Compound	Symmetry	Case	Theory	Result
Sn2Si6C7Ge	P3m1	under biaxial strain of +2.4% in the (0001) plane	GGA-PBE	a 3.366 Å; unit cell dimension c 22.04 Å; density 4.322 g cm⁻³; mean nearest-neighbour distance 1.982 Å; shortest center-to-vertex distance in the Ge coordination polyhedron 2.285 Å; distance from Ge to its farthest first-shell neighbor 2.405 Å
MgCd2S2Se	P3m1	-	GGA-PBEsol	a 4.144 Å; unit cell dimension c 10.13 Å; density 4.323 g cm⁻³; mean nearest-neighbour distance 2.505 Å; shortest center-to-vertex distance in the Cd coordination polyhedron 2.523 Å; distance from Cd to its farthest first-shell neighbor 2.631 Å